DFT results

The (010) surface of TaPt5 [Cmmm] (17.7 Å slab) was studied in EAM (force field), where its surface energy equals 1.88 J/m2. The (100) surface of Sc2RuZn4 [P4/nmm] (10.0 Å slab) was studied in HISS (remark: doubtful: it includes the strain energy of another functional's geometry), where its surface energy equals 1.54 J/m2. The (101) surface of RbSrCl2Br [P4/mbm] (9.4 Å slab) was studied in rMS-RPBEl (remark: doubtful: it includes the strain energy of another functional's geometry), where its surface energy equals 0.18 J/m2. The (001) surface of Cs2PbBrI3 [Immm] (9.5 Å film) was studied in r2SCAN meta-GGA, where its surface energy equals 0.08 J/m2.